r2SCAN-D4//ωB97X-D3(BJ) run on gas-phase dissociative electron attachment e⁻ + ZnMeF → ZnF⁻ + CH3 (remark: not checked against measurements) finished: Eth (thermochemical, 0 K) = 1.19 eV
rev-vdW-DF2 run on adsorbed C atom on CO-precovered Rh(111), CO precoverage 6.0 × 10¹⁴ cm⁻², in-plane cell area 1.01 nm² finished: total net Bader charge summed over the adsorbate atoms = -0.34 e, work-function difference between the surface with and without the adsorbate = 0.01 eV, highest harmonic wavenumber of the adsorbate = 575 cm^-1
RPBE//rev-vdW-DF2 run on SiN(CH3)2 adsorbed on Ni-terminated δ-Ni2Si(100) (axes b < a < c) (remark: the same calculation in rev-vdW-DF2 missed its lab check) finished: E_form using CH4, NH3, SiH4 and H2 gases as references = 1.40 eV
r2SCAN-D4//PBE0-D3(BJ) run on the gas-phase reaction SnH2(PH3) → SnH2 + PH3 (remark: not checked against measurements) finished: bond strength as the dissociation enthalpy at T = 298 K = 75.3 kJ mol⁻¹